Simulation summary

formula & space group & case & method & remark & result \\
\hline
MgTl2P2 & P63/mmc & - & r2SCAN+rVV10 & - & mean atomic volume 23.8 A^3/atom \\
BaCu$_{2}$O$_{2}$ & I4$_{1}$/amd & under biaxial strain of +2% in the (001) plane & DFT-r2SCAN & - & computed energy gap 1.47 eV \\
Pb$_{2}$CdCl$_{6}$ & P$\bar{3}$1m & - & DFT (LDA) & - & mean atomic volume 26.0 A^3/atom \\
HfZr2Pt2NiAl3 & Ima2 & - & DFT-PBEsol & - & density of states within about 0.4 eV of the Fermi energy 0.436 states/eV per atom \\
MnAgIn$_{2}$Te$_{4}$ & I$\bar{4}$2m & under biaxial strain of +3% in the (001) plane, other dimensions fixed & DFT-r2SCAN & - & magnetic moment per atom 0.53 μ_B/atom \\
CaCoPtSi2 & I-4m2 & - & WC & doubtful: it includes the strain energy of another functional's geometry & heat of formation -0.79 eV/atom \\
Mo$_{2}$Ag$_{2}$CoAl$_{3}$ & P4mm & - & DFT-PBEsol & - & magnetic moment per atom 0.25 μ_B/atom \\
Ba2LaNbO6 & C2/m & - & DFT-r2SCAN & - & bulk modulus B$_{0}$ 130 GPa \\
Ba$_{4}$Al$_{2}$Ge$_{2}$AsP & Pm & - & DFT (LDA) & - & threshold energy for strong absorption (10 per micrometer) 0.753 eV; 193 nm extinction coefficient 1.851 \\
Ir$_{2}$Te & P6$_{3}$/mmc & - & DFT (LDA) & doubtful: it includes the strain energy of another functional's geometry & heat of formation 0.34 eV/atom \\
Sr$_{2}$HfFeO$_{6}$ & Fm$\bar{3}$m & - & DFT-PBEsol & without LO-TO splitting & maximum zone-center phonon frequency (no LO-TO splitting) 832 cm⁻¹ \\
NbPtS$_{2}$Se$_{2}$ & Cm & - & rev-vdW-DF2 & - & density of states within about 0.2 eV of the Fermi energy 0.581 states/eV per atom \\
Cu2CdGeTe4 & I-42m & +1.2% biaxial strain in the (001) plane & B3LYP & - & computed energy gap 0.89 eV \\
Hg$_{3}$Be$_{5}$S$_{7}$Se & P3m1 & under biaxial strain of +0.8% in the (10$\bar{1}$0) plane & DFT-HSE06 & - & computed energy gap 1.23 eV \\
KLaAs & Imm2 & - & PET-OMat-S (machine-learned potential) & - & lowest q = 0 optical phonon frequency ν$_{opt}$ (minus sign if imaginary) -29.43 cm⁻¹ \\
Cu$_{5}$Sn & Cmmm & - & DFT-PBEsol & - & heat of formation 0.01 eV/atom \\